Calculated properties

At the rev-vdW-DF2 level, Sr2V2O7 (C2/m) (remark: doubtful) shows an electron effective mass of 2.25 m0. According to HISS, tetragonal intermetallic Au5Ni (P4/mmm) (remark: without LO-TO splitting) has a maximum zone-center phonon frequency (no LO-TO splitting) of 214 cm^-1. According to PBEsol, monoclinic intermetallic Rh3Ni2 (C2/m) has a wavenumber of the lowest-lying optical phonon at the Brillouin zone centre (negative if imaginary) of 162.4 cm^-1. At the PBEsol level, tetragonal intermetallic Sc3RhNi2 (P4/mmm) shows a (ρλ)_c of 8.687 10⁻¹⁶ Ω m². At the PET-OMAD-S (machine-learned potential) level, orthorhombic intermetallic SrCaRh4Sn4 (Cmmm) (-1.5% uniaxial deformation along [001]) shows an elastic strain energy of 1.635 meV per atom and a uniaxial tensile stress (negative in compression) of -1.641 GPa. According to r²SCAN, trigonal cesium lithium scandium chloride (Cs2LiScCl6) (P-3m1) (remark: without LO-TO splitting) has a maximum zone-center phonon frequency (no LO-TO splitting) of 398 cm^-1. According to LDA, trigonal In4AsSb3 (P3m1) has a formation energy per atom of -0.1 eV atom⁻¹. According to PET-MAD-S 1.6 (machine-learned potential), cubic Ra2CdSeO6 (Fm-3m) has a bulk modulus K of 110 GPa. According to MVS, GdCuMnGe2 (I-4m2) (-3.6% biaxial strain in the (100) plane, other dimensions held) has a density of states within about 0.2 eV of the Fermi energy of 0.390 states/eV per atom, an electron spin polarization in an energy window around EF of -38.14 % and a largest local magnetic moment (spin contribution) of 6.841 Bohr magnetons. At the r²SCAN level, RbNaS (P4/nmm) shows an εs of 8. At the GW (G0W0 from HSE06) level, monoclinic RbTlPdF3Br (Pm) shows a computed VBM–CBM gap of 4.8 eV. At the vdW-DF2 level, trigonal Hg3Sb2AsP3 (P31m) shows a formation energy per atom of 0.1 eV atom⁻¹. According to r²SCAN, monoclinic intermetallic Al2In (C2/m) has a bulk modulus K of 57 GPa. According to DD-PBE0, hexagonal WMo2Se2Te4 (P-6m2) (-4.5% (0001) biaxial strain) has a computed smallest direct gap of 1.205 eV. At the r²SCAN+rVV10 level, monoclinic hafnium zirconium sulfide (HfZrS4) (P2/m) (-3% axial strain along [010] at fixed cross-section) shows an elastic strain energy of 9.949 meV per atom and a uniaxial tensile stress (negative in compression) of -4.790 GPa. At the LDA level, ZrTiNi2Ge4 (P4mm) shows a density of states within about 0.2 eV of the Fermi energy of 0.704 states/eV per atom.